Simulation summary

## TiS2, sheet
DFT (PBEsol) results
lowest zone-centre optic mode frequency (negative when imaginary): 191.9 cm^-1

## rhombohedral Al2 Ga2 N5 Sc1 (space group R3m), at 2.5 GPa
DFT-LDA results
mh* (harmonic average over directions): 0.701 m_0

## orthorhombic Ba1 Pb2 Se7 Zr1 (space group Imma)
DFT (PBE) results
remark: doubtful: the gap is so narrow that the bands may be crossed or inverted
theoretical Eg^dir: 0.108 eV

## fcc Mg
PET-OMat-S (machine-learned potential) results
θD from elastic constants: 307.0 K
experimental value: Mg (phase not stated): Debye temperature = 400 K (low temperature limit)

## rhombohedral Al1 B1 N2 (space group R3m), -1% biaxial strain in the (0001) plane
WC results
electron effective mass: 0.42 m_0

## S1 Se1 Sn2, 2D slab, on the lattice of Pb2SSe
revTPSS results
remark: doubtful: the k-points may have missed a band edge, or a crossing of bands
theoretical band gap: 1.32 eV

## tetragonal Br1 Cs1 I1 K1 (space group P4mm), +1% biaxial strain in the (100) plane
PBEsol+SOC results
theoretical Eg^dir: 3.638 eV

## trigonal Al1 In2 P3 (space group P3m1)
GW (G₀W₀@PBE) results
theoretical band gap: 1.69 eV

## tetragonal Nb1 O6 Pb2 Zr1 (space group P4/mmm)
SevenNet-l3i5 (machine-learned potential) results
arithmetic mean of the Voigt and Reuss shear moduli: 57.91 GPa
isotropic Young's modulus in the Voigt–Reuss–Hill (VRH) scheme: 154.2 GPa
elastic stiffness constant C11: 226.5 GPa
elastic stiffness constant C12: 146.0 GPa
elastic stiffness constant C13: 86.04 GPa
elastic stiffness constant C33: 280.1 GPa

## KYCu2O4 (space group Amm2)
DFT (PBEsol) results
remark: doubtful
net spin moment: 0.03 μB/atom

## Ru2PtNiGe4 (space group Pm)
MACE-MPA-0 (machine-learned potential) results
arithmetic mean of the Voigt and Reuss shear moduli: 51.52 GPa
isotropic Young's modulus in the Voigt–Reuss–Hill (VRH) scheme: 136.8 GPa

## tetragonal Ca2 O6 Si1 Ti1 (space group P4/mmm)
HSE06 hybrid DFT results
theoretical band gap: 3.30 eV